Calculated properties

trigonal NbMnSbO$_{6}$ [P312] | r2SCAN+U | largest atomic moment 4.36 μB | magnetisation 0.00 T | lead of parallel spins over the best other order -2 meV per magnetic atom
CrTiTe2 [P-3m1] | DFT-r2SCAN | largest atomic moment 3.80 μB | magnetisation 0.00 T | size of the spin polarisation at Fermi level 0.0 % | lead of parallel spins over the best other order -6 meV per magnetic atom